Simulation summary

WGeSi [I4mm], (110) surface, 13.9 Å film
functional: DFT (r2SCAN)
density of states within about 0.2 eV of the Fermi level: 0.517 states/eV per atom

FeB-type hafnium monosilicide
functional: DFT (r2SCAN)
density of states within about 0.2 eV of the Fermi level: 0.193 states/eV per atom

TaV₄ [C2/m], (110) surface, 4.1 Å film
functional: DFT-PBE
density of states within about 0.2 eV of the Fermi level: 1.997 states/eV per atom

CoAl2 [I4/mmm], (001) surface, 16.6 Å film
functional: DFT-PBE
density of states within about 0.2 eV of the Fermi level: 0.695 states/eV per atom